LDA predicts that VInP₂I₂ (P6̄m2) has an electronic DOS in a window of about ±0.4 eV centered on the Fermi energy of 0.528 states/eV per atom.
BLYP predicts that Sn<sub>Ta</sub> in C15 Laves phase TaV<sub>2</sub> (1 in 8) has an electronic DOS in a window of about ±0.4 eV centered on the Fermi energy of 1.148 states/eV per atom.
r2SCAN gives v<sub>Sn</sub><sup>×</sup> (site 2 of 2) in SnGe<sub>2</sub> (P3m1) (24-atom cell) an electronic DOS in a window of about ±0.4 eV centered on the Fermi energy of 0.219 states/eV per atom.
r2SCAN gives Ag<sub>Cd</sub> in Nb<sub>2</sub>Cd<sub>3</sub>P<sub>4</sub> (P-43m) (1 in 12) an electronic DOS in a window of about ±0.4 eV centered on the Fermi energy of 0.547 states/eV per atom.
r²SCAN+D3(BJ) gives AuSn<sub>2</sub>Sb<sub>2</sub> (P-1) an electronic DOS in a window of about ±0.4 eV centered on the Fermi energy of 0.395 states/eV per atom.
PBE predicts that S<sub>N</sub> (next to 3 Ru and 3 Ti) in RuZrTiN<sub>3</sub> (P3m1) (8.33% S) has an electronic DOS in a window of about ±0.4 eV centered on the Fermi energy of 0.329 states/eV per atom.
PBE gives Pb<sub>Ga</sub><sup>×</sup> in GaPb<sub>3</sub> (P6<sub>3</sub>/mmc) (24-atom cell) an electronic DOS in a window of about ±0.4 eV centered on the Fermi energy of 0.561 states/eV per atom.
LDA predicts that LiAl (I4<sub>1</sub>/amd) (under -0.75% of biaxial strain in the (001) plane) (remark: doubtful: the k-mesh, or the interpolation on it, may be too coarse) has an electronic DOS in a window of about ±0.4 eV centered on the Fermi energy of 0.170 states/eV per atom.
PBEsol predicts that a neutral Mo-on-Nb antisite in NbMoAl10 (R-3) (48-atom cell) has an electronic DOS in a window of about ±0.4 eV centered on the Fermi energy of 0.222 states/eV per atom.
PBEsol gives Pt3Ag2Au (P4/mmm) (remark: doubtful) an electronic DOS in a window of about ±0.4 eV centered on the Fermi energy of 0.749 states/eV per atom.
r2SCAN gives Ti<sub>8</sub>N<sub>5</sub> (P-4m2) an electronic DOS in a window of about ±0.4 eV centered on the Fermi energy of 0.550 states/eV per atom.
r2SCAN predicts that CoRhAg2Cu4 (P4/nmm) has an electronic DOS in a window of about ±0.4 eV centered on the Fermi energy of 0.456 states/eV per atom, a DOS spin polarization near E<sub>F</sub> of -13.83 % and a maximum atom-resolved spin moment of 1.878 μB.